ordered Hg₀.₆Zn₀.₄Te (space group No. 119), uniaxially strained by +1.2% along [001]
functional: DFT-LDA
ΔE vs. the undeformed cell: 0.441 meV/atom
tension-positive uniaxial stress: 0.376 GPa

Sr2FeTaO6 (space group Fm-3m)
functional: PET-OMat-S (machine-learned potential)
remark: not the ground state; without LO-TO splitting
maximum zone-center phonon frequency (no LO-TO splitting): 866 cm^-1

CdZn₂As₂ (space group No. 166)
functional: r2SCAN+rVV10+SOC
near-Fermi-level density of states (DOS, window half-width ≈ 0.2 eV): 0.204 states/eV per atom

Mg₂Ni₄AsP₃ (space group No. 38), [100], [001] shear strain component = +1.8%
functional: rev-vdW-DF2
theoretical energy gap: 0.0 eV